DFT results

DFT-r2SCAN gives a Ru_{V} center in L10 VIr (substituted fraction x = 1/16) a density of states within about 0.4 eV of the Fermi energy of 0.928 states/eV per atom.

r2SCAN+SOC gives a (100) slab of YPdAuAg in I-4m2 (8.3 Å thick layer) a vacuum work function of 3.8 eV.

DFT (LDA) gives F substituting for S (next to 6 Hf) in HfZrCS in P-6m2 (1 in 8) a density of states within about 0.4 eV of the Fermi energy of 0.292 states/eV per atom.

DFT-r2SCAN gives a (100) slab of BaMgY2O5 in Immm (5.6 Å thick layer) an ionisation energy of 3.9 eV.

rVV10 gives a two-dimensional crystal of ZnAs2F12 in P-1 (layer count 2) a cleaving energy of 0.2 J/m^2.

r2SCAN+SOC gives a (11-20) slab of RaCd2P2 in P-3m1 (4.4 Å thick layer) an ionisation energy of 3.9 eV.

DFT-HSE06 predicts that a (010) slab of MgCd4SeTe4 in Cm (6.8 Å thick layer) has a calculated Eg (direct) of 2.432 eV.

r2SCAN+D3(BJ)-ATM gives La4PSe2S in I4/mmm a cell volume per atom of 27 A^3/atom.

rev-vdW-DF2 predicts that a neutral Mo-on-Ir antisite in Mo2Ir3Rh3 in P-6m2 (24-atom cell) has a density of states within about 0.4 eV of the Fermi energy of 0.677 states/eV per atom.

DFT-HSE06 gives a neutral N_{i} center in Pd3Ag in Cmmm (supercell size: 32 atoms, chemical potential limit: Ag-rich) (remark: doubtful: it includes the strain energy of another functional's geometry) a formation energy E_f of 1.2 eV.

WC predicts that Au3Ag in Cmmm (remark: doubtful) has a density of states within about 0.4 eV of the Fermi energy of 0.265 states/eV per atom.

DFT-PBEsol predicts that a neutral C interstitial in Au8In in C2/m (27-atom cell, In-rich) (remark: doubtful) has a formation energy E_f of 4.4 eV.